## Pt$_{4}$Cu$_{5}$Ge in P-1
DFT-r2SCAN results
mean Bader charge on platinum atoms: -0.55 e
mean Bader charge on copper atoms: 0.30 e
mean Bader charge on germanium atoms: 0.67 e